First-principles data

Within transition-state theory on HSE06-D3(BJ)//r2SCAN+rVV10, the reaction Si-H* + MoOCl4 → Si-MoOCl3* + HCl on (110) face of silicon in which every outermost atom carries one hydrogen atom (1.25 nm² supercell, gas pressure 10 Pa) (remark: r2SCAN+rVV10 missed its lab check on sticking probabilities; a lower path may exist; a spin crossing wasn't calculated; its electronic state is in doubt) is found to have a log10 of the reaction probability per collision (250 °C) of -5.6.
Within HSE06-D3(BJ)//r2SCAN+rVV10, the reaction HfCp(NMe2)3 → Hf(C5H5)(NMe2)2* + NMe2* (with further changes of bonds; HfCp(NMe2)3 = (cyclopentadienyl)tris(dimethylamido)hafnium) on a-InGaZnO4 (6.9 OH/nm²) (1.16 nm² supercell) (remark: r2SCAN+rVV10 missed its lab check on barriers; a lower path may exist; crowded by its periodic images; one patch of a glass that a learned potential made; the slab has a lower form) is found to have an activation barrier (from the adsorbed state) of 1.29 eV and a transition-state energy (relative to the separated reactants) of -1.18 eV.
Within optB88-vdW//r2SCAN+rVV10, the reaction [C4H9S]* + Hf(OiPr)4 → OiPr* + [C4H9S]Hf(OiPr)3 (Hf(OiPr)4 = tetraisopropoxohafnium) at a full inhibitor layer of butanethiol (bound by BuSH → C4H9S* + ½ H2; 6.1 per nm²) on pristine W(110) (1.48 nm² supercell) (remark: not checked against measurements; a surface atom is drawn up, over an unknown barrier; an inhibitor lifts off the surface, over an unknown barrier; from a constrained structure, not a true saddle) is found to have a transition-state energy (relative to the separated reactants) of 8.63 eV and an activation barrier (from the adsorbed state) of 9.64 eV.
Within transition-state theory on optB88-vdW//r2SCAN+rVV10, the reaction Ru(dmbd)(CO)3 → C9H9O3Ru* + H* (by C-H scission, on the surface's metal atoms; Ru(dmbd)(CO)3 = tricarbonyl(2,3-dimethylbutadiene)ruthenium) on Mo(110)-(2×1)-O (0.5 ML, threefold hollow sites) (1.12 nm² supercell, gas pressure 10 Pa) (remark: r2SCAN+rVV10 missed its lab check on sticking probabilities; assumes that the H is carried off; includes a rearrangement of the surface) is found to have a log10 of the net rate per site in s⁻¹, ignoring competing reactions (150 °C) of -6.2, a log10 of the net rate per site in s⁻¹, ignoring competing reactions (250 °C) of -2.5, a log10 of the net rate per site in s⁻¹, ignoring competing reactions (350 °C) of -1.5 and a log10 of the net rate per site in s⁻¹, ignoring competing reactions (450 °C) of -1.7.
The reaction N-H* + Ru(dmbd)(CO)3 → N-Ru(CO)3(dmbd·H)* (Ru(dmbd)(CO)3 = tricarbonyl(2,3-dimethylbutadiene)ruthenium) on amorphous Si3N4 with 4.3 F and 4.3 NH per nm² (1.16 nm² cell) was studied in optB88-vdW//r2SCAN+rVV10 (remark: not checked against measurements; its edge-sharing tetrahedra may be unusually reactive; one patch of a glass that a learned potential made; the slab has a lower form), where its reaction energy (from the separated reactants to the adsorbed products) equals -0.31 eV.
The reaction C4H9S* → C4H8 + S* + H* at a full inhibitor layer of butanethiol (bound by BuSH + F* → C4H9S* + HF; 4.2 per nm²) on a-HfO2 with 6.7 F/nm² (1.19 nm² supercell) was studied in ωB97M-V//r2SCAN+rVV10 (remark: r2SCAN+rVV10 missed its lab check on layers' densities and losses; one patch of a glass that a learned potential made; the slab has a lower form), where its activation barrier equals 2.70 eV, its reaction energy (to the adsorbed products) equals 1.25 eV, its reaction energy (to the separated products) equals 1.86 eV and its desorption energy of the gaseous product equals 0.62 eV.
The reaction O-[C4H12NSi]* + MoCl5 → O-MoCl4* + [C4H12NSi]Cl at a full inhibitor layer of bis(dimethylamino)dimethylsilane (bound by SiMe2(NMe2)2 + H* → SiC4H12N* + C2H7N; 2.0 per nm²), less one molecule per cell, on amorphous MoO3 with 4.1 OH per nm² (a model of molybdenum's native oxide) (1.46 nm² cell, gas at 10 Pa) was studied in transition-state theory on HSE06-D3(BJ)//r2SCAN+rVV10 (remark: not checked against measurements; an unconfirmed saddle; one patch of a glass that a learned potential made; with estimated vibrations), where its log10 of the rate constant of the reaction from the adsorbed state in s⁻¹ (400 °C) equals 0.3.
Within transition-state theory on r2SCAN+rVV10, the reaction C2H5S* + H2 → C2H6S + H* at a full inhibitor layer of diethyl sulfide (bound by Et2S → C2H5S* + C2H5*; 2.2 per nm²) on TiN (100), bare (1.78 nm² supercell, gas pressure 10 Pa) (remark: this method missed its lab check on layers' densities and losses) is found to have a Arrhenius activation energy of the reaction from the adsorbed state (250 °C) of 0.50 eV, a log10 of the prefactor of the reaction from the adsorbed state in s⁻¹ (250 °C) of 12.0, a log10 of the rate constant of the reaction from the adsorbed state in s⁻¹ (250 °C) of 7.2, a log10 of the reverse rate constant in s⁻¹ (250 °C) of 12.4, a Arrhenius activation energy of desorption of the gaseous product (250 °C) of 1.12 eV and a log10 of the prefactor of desorption of the gaseous product in s⁻¹ (250 °C) of 17.2.
Within r2SCAN+rVV10, a full inhibitor layer of butanethiol (bound by BuSH → C4H9S* + H*, opening a bond of the surface) on Si0.5Ge0.5(100) with OH on the Si end and H on the Ge end of each dimer, placed on alternate sides of the row (A = 1.22 nm², θ = 1.6 molecules nm⁻²) (remark: one more molecule would fit; this layer may not form) is found to have a highest occupied level of the slab (relative to vacuum) of -4.44 eV and a lowest unoccupied level of the slab (relative to vacuum) of -2.86 eV.
Within HSE06-D3(BJ)//r2SCAN+rVV10, H2 adsorbed on amorphous WO3 with 4.1 OH per nm² (a model of tungsten's native oxide), carrying the product of MoO2(acac)2 → MoO2(acac)* + acac* (1.46 nm² supercell) (remark: not checked against measurements; one patch of a glass that a learned potential made; the precursor's own reaction is doubtful) is found to have a molecular adsorption energy (negative if bound) of -0.09 eV.
Within transition-state theory on rev-vdW-DF2//r2SCAN+rVV10, the reaction Hf(NMe2)4 → C8H23HfN4* + H* (by C-H scission; Hf(NMe2)4 = tetrakis(dimethylamido)hafnium) at a full inhibitor layer of butyltrihydroxysilane (bound by Si(nBu)(OH)3 → SiC4H11O3* + ½ H2; 5.4 per nm²), less one molecule per cell, on pristine Cu(111) (1.48 nm² supercell, gas pressure 10 Pa) (remark: not checked against measurements; from a constrained structure, not a true saddle; the final products' energy is unknown; the inhibitors move aside, over an unknown barrier; the reference layer relaxed to a lower form; with estimated vibrations) is found to have a log10 of the net rate per site in s⁻¹, ignoring competing reactions (150 °C) of -41.8, a log10 of the net rate per site in s⁻¹, ignoring competing reactions (250 °C) of -34.8 and a log10 of the net rate per site in s⁻¹, ignoring competing reactions (350 °C) of -30.1.
TiBr4 adsorbed on a full inhibitor layer of aniline (bound by aniline → C6H6N* + ½ H2; 1.9 per nm²) on pristine Ru(0001) (1.57 nm² supercell) was studied in rev-vdW-DF2//r2SCAN+rVV10 (remark: not checked against measurements), where its molecular adsorption energy (negative if bound) equals -1.29 eV.